Calculated properties

Within r2SCAN+rVV10, ZrTa$_2$O$_7$ (space group Pnma) is found to have a theoretical band gap E$_g$ of 3.7 eV.